DFT results

* HfNi3 (No. 194), (10-13) slab, nonmagnetic calculation: r2SCAN surface energy 2.56 J/m2
* PbFCl-type FLaS, (001) slab: r2SCAN surface energy 0.59 J/m2
* MoSi2TiZr2 (No. 115), (111) slab: r2SCAN surface energy 2.20 J/m2
* ordered CdTe0.25S1.75 (No. 146), (21-31) slab: r2SCAN+rVV10 surface energy 0.53 J/m2